First-principles data

one Sn atom on free-standing monolayer 1H-MoS2 with a 21.8° tilt boundary of pentagons and heptagons, with Mo-Mo bonds, where it lands
functional: r2SCAN+rVV10
minimum Sn–S distance: 2.80 angstrom